With r²SCAN, we obtain for the silver zinc fluoride AgZn₂F₆ (P4₂/mnm, no. 136) a nearest-neighbour Zn–F distance of 1.96 Å and a nearest-neighbour Ag–F distance of 2.09 Å.

With r²SCAN, we obtain for MnFe₂Co₃Sn₆ intermetallic (P2/m, no. 10) an average QTAIM atomic volume of Mn of 12.2 Å3, an average QTAIM atomic volume of Fe of 13.0 Å3, an average QTAIM atomic volume of Co of 13.6 Å3 and an average QTAIM atomic volume of Sn of 22.9 Å3.

With r²SCAN, we obtain for LaY₅Ag₆ intermetallic (Cmmm, no. 65) an incompressibility of 69 GPa.

Calculations on the thallium cadmium manganese chloride Tl₂CdMnCl₆ (R3̄, no. 148) with HSE06 yield a calculated band gap of 3.77 eV.